Simulation summary

| crystal | case | theory | remark | energy relative to the polar phase [meV per 10-atom cell] |
|---|---|---|---|---|
| one-layer-thick CuInP$_2$S$_6$ sheet with a CuInP$_2$S$_6$-type crystal structure | at -2% biaxial strain, in a form with the mobile ion in the middle plane, moved towards the other metal, on the polar form's lattice | LDA | not checked against measurements | 166.15 |